Computed values

Within r2SCAN+U+rVV10, monoclinic cobalt(III) oxide (Co2O3) (Cm, No. 8) is found to have a largest atomic moment of 2.95 μB and a magnetisation of 0.00 T.
Within r2SCAN+rVV10, CoTa2F12·2H2O (P-1) (remark: the magnetic order is undecided) is found to have a largest atomic moment of 2.59 μB, a magnetisation of 0.14 T and a lead of parallel spins over the best other order of 0.0 meV per magnetic atom.
Within r2SCAN+U, orthorhombic samarium manganite (SmMnO3) (Pnma, No. 62) (remark: 4f moments left out) is found to have a largest atomic moment of 3.35 μB, a magnetisation of 0.79 T and a lead of parallel spins over the best other order of 5 meV per magnetic atom.
rhombohedral La12Sn3TcO24 (R-3, No. 148) was studied in r²SCAN (remark: the magnetic order is undecided), where its largest atomic moment equals 3.53 μB, its magnetisation equals 0.08 T and its lead of parallel spins over the best other order equals 0.0 meV per magnetic atom.
tetragonal MnIn2I4 (I-42m, No. 121) was studied in r2SCAN+U+rVV10, where its largest atomic moment equals 4.57 μB, its magnetisation equals 0.00 T and its lead of parallel spins over the best other order equals -3 meV per magnetic atom.
Within r2SCAN+U, orthorhombic Ti5IrO12 (Cmmm, No. 65) is found to have a largest atomic moment of 0.33 μB, a magnetisation of 0.00 T, a size of the spin polarisation at Fermi level of 0.00 % and a lead of parallel spins over the best other order of -25.3 meV per magnetic atom.
Within GGA-PBEsol, rutile vanadium dioxide (P42/mnm, No. 136) is found to have a largest atomic moment of 0.80 μB, a magnetisation of 0.40 T, a size of the spin polarisation at Fermi level of 87 % and a lead of parallel spins over the best other order of 12 meV per magnetic atom.
hexagonal Zr4Mn3Fe3Ni2 (P-6m2, No. 187) was studied in r²SCAN, where its largest atomic moment equals 3.17 μB, its magnetisation equals 0.86 T, its size of the spin polarisation at Fermi level equals 10 % and its lead of parallel spins over the best other order equals 5 meV per magnetic atom.